When rubidium yttrium scandium sulfide (Rb$_{2}$YScS$_{4}$) (P$\bar{3}$m1, trigonal) is calculated with r2SCAN+D3(BJ), the electron effective mass is 0.76 electron masses. When Al4AsSb3 (P-4m2) is calculated with TPSS, the electron effective mass is 0.17 electron masses. When Ba$_{4}$SnGeSeS$_{7}$ (P1, triclinic) is calculated with HSE06 hybrid DFT, the electron effective mass is 0.51 electron masses. When Ca$_{2}$Mg$_{2}$Se$_{3}$S (Amm2, orthorhombic) is calculated with r2SCAN meta-GGA, the electron effective mass is 0.33 electron masses. We ran GGA-PBEsol on SrZnOTe (P6$_{3}$mc, hexagonal) and found that its electron effective mass is 0.18 electron masses. When Au$_{2}$Al$_{2}$SeS$_{3}$ (P1, triclinic) is calculated with mBEEF, the electron effective mass is 0.36 electron masses. We ran r2SCAN meta-GGA on SrAl2O4 (Ama2) and found that its electron effective mass is 0.45 electron masses. When Mg$_{7}$S$_{3}$SeTe$_{3}$ (R3m, rhombohedral) is calculated with HSE06 hybrid DFT, the electron effective mass is 0.25 electron masses. We ran DFT-LDA on Li$_{2}$CN$_{2}$ (I4/mmm, tetragonal) and found that its electron effective mass is 0.70 electron masses. We ran r2SCAN meta-GGA on calcium vanadium zinc fluoride (CaVZnF$_{6}$) (P312, trigonal) and found that its electron effective mass is 0.59 electron masses. We ran r2SCAN meta-GGA on sodium lithium selenide (Na$_{3}$LiSe$_{2}$) (P$\bar{4}$m2, tetragonal) and found that its electron effective mass is 0.27 electron masses. When Sc$_{2}$BiSbSe$_{4}$Te$_{2}$ (Cm, monoclinic) is calculated with rVV10 (remark: doubtful), the electron effective mass is 0.99 electron masses.